Formula; Symmetry; Theory; Fermi-level density of states [per eV per atom]
Li2Cr3PaN6; C2/m; r²SCAN; 0.21
HfTa2Ga; No. 63; r²SCAN; 0.83